Calculated properties

## ZnAlSbS (R3m)
PBEsol results
remark: without LO-TO splitting
top zone-centre optical mode: 408 1/cm

## RaNiBr6 (R-3m)
r2SCAN results
remark: without LO-TO splitting
top zone-centre optical mode: 261 1/cm

## SrZrF6 (P312)
PBEsol results
remark: without LO-TO splitting
top zone-centre optical mode: 591 1/cm

## YLuCuO2 (I4mm, No. 107)
HSE06 results
remark: without LO-TO splitting
top zone-centre optical mode: 549 1/cm

## TiMo3 (Fm-3m)
r2SCAN results
remark: without LO-TO splitting
top zone-centre optical mode: 298 1/cm

## Lu2RuNi3 (R-3m, No. 166)
PET-OMat-S (machine-learned potential) results
remark: without LO-TO splitting
top zone-centre optical mode: 277 1/cm

## beta-elemental tin (I41/amd, No. 141)
HSE12s results
remark: without LO-TO splitting
top zone-centre optical mode: 127 1/cm
experiment: highest zone-centre phonon = 126.6 cm⁻¹ (β-Sn, Γ5 mode, zero-pressure value of fit to pressure data, Raman spectroscopy)

## Hg3ZnS2Te2 (Pmm2), -1.2% biaxial strain in the (001) plane
PET-OMat-S+D3(BJ) (machine-learned potential) results
remark: without LO-TO splitting
top zone-centre optical mode: 256 1/cm